elpasolite Rb2KAlF6 (Fm-3m): theory against experiment

Density
- calculated, DFT (PBE): 3.39 g/cm³
- lab: 3.554 g/cm³ (elpasolite, single crystal, 293 K, X-ray density, single-crystal X-ray diffraction)